| Formula | System | Method | Remark | d_I–Si of the adsorbed species [angstrom] | d_Si–H of the adsorbed species [angstrom] |
|---|---|---|---|---|---|
| SiH2I2 adsorbed on silicon-terminated CoSi2(111) with a precoverage of 3.4 ethylcyclopentadienyl per nm² | cell cross-section 1.49 nm^2 | rev-vdW-DF2 | the layer has a lower arrangement that the search missed | 2.46 | 1.48 |